Computed values

At the DFT-HSE06 level, Zr$_{10}$Ni$_{10}$Cu$_{3}$Sn$_{4}$Bi$_{9}$ (R3) shows a theoretical band-gap energy of 0.52 eV. According to DFT-PBEsol, TaO (Pm-3m) has a theoretical band-gap energy of 0.00 eV. According to DFT-HSE06, Cd$_{2}$Hf$_{2}$(CN$_{2}$)$_{3}$N$_{2}$ (R$\bar{3}$m) has a theoretical band-gap energy of 3.74 eV. At the DFT-PBEsol level, LuCu$_{6}$Ta$_{7}$O$_{22}$ (C2) shows a theoretical band-gap energy of 1.37 eV. According to DFT-r2SCAN, Li2ZnGeS4 (I-4) has a theoretical band-gap energy of 3.17 eV. Measurements on Li2ZnGeS4 (α, orthorhombic) find a band gap of 4.07 eV. According to DFT-HSE06, Al$_{2}$Rh$_{4}$O$_{9}$ (P321) has a theoretical band-gap energy of 3.11 eV. According to DFT-r2SCAN, Hf$_{3}$VB$_{8}$ (P6/mmm) has a theoretical band-gap energy of 0.00 eV. According to DFT-r2SCAN, LiCu2Zn2Al7 (P4/mmm) has a theoretical band-gap energy of 0.00 eV. At the DFT-HSE06 level, Pd$_{2}$HfS$_{6}$ (P$\bar{3}$m1) shows a theoretical band-gap energy of 1.06 eV. At the DFT-r2SCAN level, Au3Si2 (R-3c) shows a theoretical band-gap energy of 0.00 eV. At the DFT-r2SCAN level, Lu6RhN4 (I4/mmm) shows a theoretical band-gap energy of 0.00 eV. At the DFT-HSE06 level, silicon carbide (P$\bar{3}$m1) shows a theoretical band-gap energy of 2.04 eV. As measured, SiC (2H, P63mc) has a band gap of 3.3 eV. According to DFT-PBEsol, RuCu$_{2}$Al$_{4}$ (R$\bar{3}$m) has a theoretical band-gap energy of 0.00 eV. At the DFT-HSE06 level, Cu$_{3}$Hg$_{2}$Ga$_{3}$Ge$_{4}$Te$_{16}$ (P$\bar{4}$) shows a theoretical band-gap energy of 1.20 eV. According to DFT-r2SCAN, GaSi2PO2N4 (P1) has a theoretical band-gap energy of 5.18 eV. According to DFT-HSE06, TiGe$_{3}$O$_{8}$ (Pmmm) has a theoretical band-gap energy of 3.14 eV.